Q: What does DFT (r2SCAN) give for tetragonal Ir$_{3}$Si (space group I4/mcm, No. 140)?
A: The hyperbolic window width ΔE is 0.00 eV, the metric chroma (C*) is 3, the CIE 1976 lightness (L*) is 80, the colour coordinate a* is 3, the b* (yellowness/blueness) is -2 and the smallest eigenvalue of the plasma frequency tensor is 2.51 eV.

Task: estimate the DFT (r2SCAN) result for rhombohedral AgBiTe$_{2}$ (space group R$\bar{3}$m, No. 166).
Answer: hyperbolic window width ΔE 0.00 eV, metric chroma (C*) 2, CIE 1976 lightness (L*) 90, colour coordinate a* -1, b* (yellowness/blueness) -1 and solar absorption efficiency of a flat surface 33 %

Task: estimate the DFT (r2SCAN) result for cubic Lu$_{6}$Zn$_{23}$ (space group Fm$\bar{3}$m, No. 225).
Answer: hyperbolic window width ΔE 0.00 eV, metric chroma (C*) 2, CIE 1976 lightness (L*) 82.5, colour coordinate a* -1, b* (yellowness/blueness) 1 and smallest eigenvalue of the plasma frequency tensor 3.40 eV

Task: estimate the r²SCAN+rVV10 result for rhombohedral ordered HgTe$_{0.8}$Se$_{0.2}$ (space group R3m, No. 160).
Answer: hyperbolic window width ΔE 0.00 eV, metric chroma (C*) 7, CIE 1976 lightness (L*) 68, colour coordinate a* 1, b* (yellowness/blueness) 7 and solar absorption efficiency of a flat surface 65 %

Task: estimate the r²SCAN+rVV10 result for Sm6BiO12 (space group R-3).
Answer: hyperbolic window width ΔE 0.00 eV, metric chroma (C*) 5, CIE 1976 lightness (L*) 39, colour coordinate a* -2, b* (yellowness/blueness) -4 and smallest eigenvalue of the plasma frequency tensor 0.48 eV

Q: What does DFT (r2SCAN) give for monoclinic Ti$_{3}$Ni$_{4}$P$_{4}$ (space group Pm, No. 6)?
A: The hyperbolic window width ΔE is 0.00 eV, the metric chroma (C*) is 1, the CIE 1976 lightness (L*) is 76, the colour coordinate a* is 1, the b* (yellowness/blueness) is 0.6 and the solar absorption efficiency of a flat surface is 46 %.

Task: estimate the DFT (r2SCAN) result for tetragonal LaPt$_{2}$B$_{2}$C (space group I4/mmm, No. 139).
Answer: hyperbolic window width ΔE 0.00 eV, metric chroma (C*) 5, CIE 1976 lightness (L*) 71, colour coordinate a* 0.00, b* (yellowness/blueness) 5 and smallest eigenvalue of the plasma frequency tensor 4.67 eV

Q: What does DFT (r2SCAN) give for hexagonal Hf$_{5}$Si$_{3}$N (space group P6$_{3}$/mcm, No. 193)?
A: The hyperbolic window width ΔE is 0.00 eV, the metric chroma (C*) is 0.0, the CIE 1976 lightness (L*) is 74, the colour coordinate a* is 0.00, the b* (yellowness/blueness) is 0.0 and the smallest eigenvalue of the plasma frequency tensor is 2.40 eV.

Q: What does DFT (r2SCAN) give for cubic Sc$_{4}$PtGa$_{3}$ (space group Im$\bar{3}$m, No. 229)?
A: The hyperbolic window width ΔE is 0.00 eV, the metric chroma (C*) is 4, the CIE 1976 lightness (L*) is 74, the colour coordinate a* is 3, the b* (yellowness/blueness) is -3 and the smallest eigenvalue of the plasma frequency tensor is 3.23 eV.

Q: What does DFT (r2SCAN) give for TaNb3Te8 (space group P-6m2)?
A: The hyperbolic window width ΔE is 0.00 eV, the metric chroma (C*) is 7, the CIE 1976 lightness (L*) is 70, the colour coordinate a* is -4, the b* (yellowness/blueness) is 6 and the smallest eigenvalue of the plasma frequency tensor is 0.62 eV.

Q: What does DFT (r2SCAN) give for hexagonal PbTaSe$_{2}$ (space group P$\bar{6}$m2, No. 187)?
A: The hyperbolic window width ΔE is 0.00 eV, the metric chroma (C*) is 5, the CIE 1976 lightness (L*) is 67, the colour coordinate a* is 4, the b* (yellowness/blueness) is -2 and the smallest eigenvalue of the plasma frequency tensor is 2.35 eV.

Task: estimate the DFT (r2SCAN) result for HoRu3C (space group Pm-3m, no. 221).
Answer: hyperbolic window width ΔE 0.00 eV, metric chroma (C*) 6, CIE 1976 lightness (L*) 74, colour coordinate a* -1, b* (yellowness/blueness) -6 and smallest eigenvalue of the plasma frequency tensor 4.71 eV

Q: What does r²SCAN+rVV10 give for hexagonal Sc$_{2}$BiTe (space group P6$_{3}$/mmc, No. 194)?
A: The hyperbolic window width ΔE is 0.00 eV, the metric chroma (C*) is 5, the CIE 1976 lightness (L*) is 65, the colour coordinate a* is 2, the b* (yellowness/blueness) is -5 and the smallest eigenvalue of the plasma frequency tensor is 2.84 eV.

Task: estimate the DFT (r2SCAN) result for monoclinic LiZn$_{3}$Ga (space group P2$_{1}$/m, No. 11).
Answer: hyperbolic window width ΔE 0.00 eV, metric chroma (C*) 3, CIE 1976 lightness (L*) 88.2, colour coordinate a* -1, b* (yellowness/blueness) -3 and smallest eigenvalue of the plasma frequency tensor 6.01 eV

Task: estimate the DFT (r2SCAN) result for HfTi3C4 (space group Pm-3m).
Answer: hyperbolic window width ΔE 0.00 eV, metric chroma (C*) 1, CIE 1976 lightness (L*) 73.8, colour coordinate a* 0.00, b* (yellowness/blueness) 1 and smallest eigenvalue of the plasma frequency tensor 3.43 eV

Q: What does r²SCAN+rVV10 give for orthorhombic TiV$_{6}$Mo$_{5}$ (space group Cmmm, No. 65)?
A: The hyperbolic window width ΔE is 0.00 eV, the metric chroma (C*) is 4, the CIE 1976 lightness (L*) is 82, the colour coordinate a* is -2, the b* (yellowness/blueness) is 3 and the smallest eigenvalue of the plasma frequency tensor is 4.92 eV.

Task: estimate the r²SCAN+rVV10 result for tetragonal ZrPd$_{2}$ (space group I4/mmm, No. 139).
Answer: hyperbolic window width ΔE 0.00 eV, metric chroma (C*) 5, CIE 1976 lightness (L*) 69, colour coordinate a* 1, b* (yellowness/blueness) -5 and smallest eigenvalue of the plasma frequency tensor 3.55 eV